Simulation summary

InAl3P4 in P-43m; DFT (r2SCAN); shear modulus 46 GPa; Young's modulus 117 GPa
Nb11MnSi24 in #21; DFT (PBEsol); shear modulus 146 GPa; Young's modulus 348 GPa
Sn(PO4)(OH)·H2O in #14; DFT (r2SCAN); shear modulus 35 GPa; Young's modulus 89 GPa
Mg6Ti9N16 in #10; DFT (r2SCAN); shear modulus 144 GPa; Young's modulus 349 GPa
SmScO3 in Pnma; DFT (r2SCAN); shear modulus 89 GPa; Young's modulus 230 GPa
SrY3Si4 in #59; DFT (PBEsol); shear modulus 55 GPa; Young's modulus 132 GPa
MgMo3F20 in #12; r2SCAN+U+rVV10; shear modulus 6 GPa; Young's modulus 17 GPa
KSc2AsS2 in #164; r2SCAN+rVV10; shear modulus 42 GPa; Young's modulus 104 GPa